Simulation summary

## a-HfO<sub>2</sub> with a surface OH coverage of 6.7 per nm², tetrakis(dimethylamido)hafnium adsorbed on a full inhibitor layer of phenylphosphonic acid (bound by PhPO3H2 + OH* → PC6H5O3* + H* + H2O; 3.3 per nm²), less one molecule per cell,, 1.19 nm² cell, gas at 10 Pa
transition-state theory on ωB97M-V//r²SCAN+rVV10 results
remark: not checked against measurements; one patch of a glass that a learned potential made; with estimated vibrations
log10 of the equilibrium fractional coverage of the molecular (non-dissociated) precursor state at 250 °C, ignoring its reactions: -5.9